Calculated properties

At the HSE level, F on O's site next to interstitial H in monoclinic HfO2 (P21/c) (on the O site with 3 Hf neighbours at a mean 2.08 Å, net spin 0 μB at charge 0 and 1 μB at charge -1) (remark: one charge is never the lowest (negative U); such values missed their lab check) shows an E(q = 0, Req of q = -1) − E(q = 0, Req of q = 0) of 1.02 eV, a HR factor, q = 0, starting at the q = -1 geometry of 26, a ħω_eff, charge state q = 0, along the 0/-1 configuration coordinate of 33 meV and a ħω_eff, charge state q = -1, along the 0/-1 configuration coordinate of 29 meV.
According to HISS, a S substitutional on O (S_O) in monoclinic ZrO2 (P21/c, monoclinic) (on O bonded to 3 Zr at 2.09 Å on average, magnetization 0 μB per cell at charge 0 and 1 μB per cell at charge -1) (remark: such values missed their lab check) has an E(q = 0, Req of q = -1) − E(q = 0, Req of q = 0) of 0.92 eV, a HR factor, q = 0, starting at the q = -1 geometry of 18, a ħω_eff, charge state q = 0, along the 0/-1 configuration coordinate of 42 meV and a ħω_eff, charge state q = -1, along the 0/-1 configuration coordinate of 38 meV.
According to r²SCAN, Cl on C's site in 4H-SiC (P63mc) (on the hexagonal site of C, net spin 0 μB at charge +1 and 1 μB at charge 0) (remark: the spin is unsure; a lower electronic state was found; from an extrapolated curve; such values missed their lab check) has an E(q = 0, Req of q = +1) − E(q = 0, Req of q = 0) of 0.58 eV and a HR factor, q = 0, starting at the q = +1 geometry of 11.
At the HISS level, a Cd substitutional on Si (Cd_Si) in zinc-blende Si0.5Ge0.5 (ordered alloy, total magnetic moment 2 μB for q = 0 and 1 μB for q = -1) (remark: the spin is unsure; such values missed their lab check) shows an E(q = 0, Req of q = -1) − E(q = 0, Req of q = 0) of 0.12 eV, a HR factor, q = 0, starting at the q = -1 geometry of 7.6, a ħω_eff, charge state q = 0, along the 0/-1 configuration coordinate of 16 meV, an E(q = -1, Req of q = 0) − E(q = -1, Req of q = -1) of 0.17 eV, a HR factor, q = -1, starting at the q = 0 geometry of 8.3 and a ħω_eff, charge state q = -1, along the 0/-1 configuration coordinate of 20 meV.
At the DD-r²SCAN level, a Mg substitutional on Ga (Mg_Ga) in beta-Ga2O3 (C2/m, monoclinic) (on Ga bonded to 6 O at 2.00 Å on average, magnetization 1 μB per cell at charge 0 and 0 μB per cell at charge -1) (remark: this level is far from its measurements; such values missed their lab check) shows an E(q = 0, Req of q = -1) − E(q = 0, Req of q = 0) of 1.20 eV, a HR factor, q = 0, starting at the q = -1 geometry of 32, a ħω_eff, charge state q = 0, along the 0/-1 configuration coordinate of 32 meV, an E(q = -1, Req of q = 0) − E(q = -1, Req of q = -1) of 1.48 eV, a HR factor, q = -1, starting at the q = 0 geometry of 35 and a ħω_eff, charge state q = -1, along the 0/-1 configuration coordinate of 38 meV.
At the r²SCAN level, an As substitutional on N (As_N) in beta-Si3N4 (N site type: 3 × Si at mean 1.73 Å, spin polarization 1 μB at q = +1 and 0 μB at q = 0, metastable minimum used for q = 0) (remark: one charge is never the lowest (negative U); such values missed their lab check) shows an E(q = +1, Req of q = 0) − E(q = +1, Req of q = +1) of 0.72 eV, a HR factor, q = +1, starting at the q = 0 geometry of 9.7, a ħω_eff, charge state q = +1, along the +1/0 configuration coordinate of 64 meV, an E(q = 0, Req of q = +1) − E(q = 0, Req of q = 0) of 0.78 eV, a HR factor, q = 0, starting at the q = +1 geometry of 10 and a ħω_eff, charge state q = 0, along the +1/0 configuration coordinate of 67 meV.
At the HSE level, Tc in an interstitial position (Tc_i) in diamond cubic Si (Fd-3m, cubic) (N↑ − N↓ equivalent to 0 μB at q = +1 and 1 μB at q = 0) (remark: such values missed their lab check) shows an E(q = +1, Req of q = 0) − E(q = +1, Req of q = +1) of 0.02 eV, a HR factor, q = +1, starting at the q = 0 geometry of 0.57, a ħω_eff, charge state q = +1, along the +1/0 configuration coordinate of 29 meV, an E(q = 0, Req of q = +1) − E(q = 0, Req of q = 0) of 0.02 eV, a HR factor, q = 0, starting at the q = +1 geometry of 0.57 and a ħω_eff, charge state q = 0, along the +1/0 configuration coordinate of 29 meV.
According to r²SCAN, a Mg substitutional on Si (Mg_Si) in alpha-quartz SiO2 (N↑ − N↓ equivalent to 0 μB at q = 0 and 1 μB at q = -1) (remark: it has rearranged away from the named sites; the spin is unsure; a lower electronic state was found; such values missed their lab check) has an E(q = 0, Req of q = -1) − E(q = 0, Req of q = 0) of 0.63 eV and an E(q = -1, Req of q = 0) − E(q = -1, Req of q = -1) of 5.57 eV.
According to HSE, a Ru substitutional on Ga (Ru_Ga) in zinc-blende GaP (N↑ − N↓ equivalent to 1 μB at q = 0 and 2 μB at q = -1) (remark: the spin is unsure; such values missed their lab check) has an E(q = 0, Req of q = -1) − E(q = 0, Req of q = 0) of 0.20 eV, a HR factor, q = 0, starting at the q = -1 geometry of 10, a ħω_eff, charge state q = 0, along the 0/-1 configuration coordinate of 17 meV, an E(q = -1, Req of q = 0) − E(q = -1, Req of q = -1) of 0.19 eV, a HR factor, q = -1, starting at the q = 0 geometry of 10 and a ħω_eff, charge state q = -1, along the 0/-1 configuration coordinate of 18 meV.
According to r²SCAN, a vacancy–C defect pair (Vac_Ge–C_Ge) in diamond-cubic Ge (Fd-3m, cubic) (N↑ − N↓ equivalent to 2 μB at q = -2 and 1 μB at q = -3) (remark: the spin is unsure; depends on the cell's size; one charge would lose its carrier to a band; such values missed their lab check) has an E(q = -2, Req of q = -3) − E(q = -2, Req of q = -2) of 0.04 eV, a HR factor, q = -2, starting at the q = -3 geometry of 3.1, a ħω_eff, charge state q = -2, along the -2/-3 configuration coordinate of 13 meV, an E(q = -3, Req of q = -2) − E(q = -3, Req of q = -3) of 0.05 eV, a HR factor, q = -3, starting at the q = -2 geometry of 3.3 and a ħω_eff, charge state q = -3, along the -2/-3 configuration coordinate of 14 meV.
According to r²SCAN, a N substitutional on O (N_O) in InGaZnO4 (P2/m, monoclinic) (cation-ordered structure, O site coordinated by 2 Ga + 2 Zn (mean distance 1.99 Å), total magnetic moment 2 μB for q = +3 and 1 μB for q = +2) (remark: one charge is never the lowest (negative U); the spin is unsure; from an extrapolated curve; such values missed their lab check) has an E(q = +3, Req of q = +2) − E(q = +3, Req of q = +3) of 0.99 eV and a HR factor, q = +3, starting at the q = +2 geometry of 41.
According to DD-r²SCAN, interstitial O in bixbyite In2O3 (Ia-3) (net spin 1 μB at charge -1 and 0 μB at charge -2) (remark: one charge is never the lowest (negative U); such values missed their lab check) has an E(q = -1, Req of q = -2) − E(q = -1, Req of q = -1) of 1.20 eV, a HR factor, q = -1, starting at the q = -2 geometry of 40, a ħω_eff, charge state q = -1, along the -1/-2 configuration coordinate of 27 meV, an E(q = -2, Req of q = -1) − E(q = -2, Req of q = -2) of 1.56 eV, a HR factor, q = -2, starting at the q = -1 geometry of 46 and a ħω_eff, charge state q = -2, along the -1/-2 configuration coordinate of 31 meV.
At the r²SCAN level, a W substitutional on Sn (W_Sn) in cassiterite (SnO2) (N↑ − N↓ equivalent to 0 μB at q = +2 and 1 μB at q = +1) (remark: such values missed their lab check) shows an E(q = +2, Req of q = +1) − E(q = +2, Req of q = +2) of 0.80 eV, a HR factor, q = +2, starting at the q = +1 geometry of 18, a ħω_eff, charge state q = +2, along the +2/+1 configuration coordinate of 37 meV, an E(q = +1, Req of q = +2) − E(q = +1, Req of q = +1) of 0.77 eV, a HR factor, q = +1, starting at the q = +2 geometry of 17 and a ħω_eff, charge state q = +1, along the +2/+1 configuration coordinate of 36 meV.
According to r²SCAN, a Si substitutional on N (Si_N) in w-AlN (N↑ − N↓ equivalent to 2 μB at q = +3 and 3 μB at q = +2) (remark: one charge is never the lowest (negative U); the spin is unsure; a lower electronic state was found; such values missed their lab check) has an E(q = +3, Req of q = +2) − E(q = +3, Req of q = +3) of 1.27 eV and an E(q = +2, Req of q = +3) − E(q = +2, Req of q = +2) of 2.28 eV.
At the HSE level, a Si substitutional on N (Si_N) in wurtzite GaN (P63mc, hexagonal) (N↑ − N↓ equivalent to 2 μB at q = +1 and 1 μB at q = 0) (remark: one charge is never the lowest (negative U); the same atoms are lower as another defect; such values missed their lab check) shows an E(q = +1, Req of q = 0) − E(q = +1, Req of q = +1) of 0.51 eV, a HR factor, q = +1, starting at the q = 0 geometry of 12, a ħω_eff, charge state q = +1, along the +1/0 configuration coordinate of 35 meV, an E(q = 0, Req of q = +1) − E(q = 0, Req of q = 0) of 0.55 eV, a HR factor, q = 0, starting at the q = +1 geometry of 12 and a ħω_eff, charge state q = 0, along the +1/0 configuration coordinate of 38 meV.
According to HISS, Ru in an interstitial position (Ru_i) in alpha-Al2O3 (N↑ − N↓ equivalent to 2 μB at q = 0 and 1 μB at q = -1) (remark: the spin is unsure; a lower electronic state was found; one charge is never the lowest (negative U); from an extrapolated curve; such values missed their lab check) has an E(q = -1, Req of q = 0) − E(q = -1, Req of q = -1) of 3.40 eV.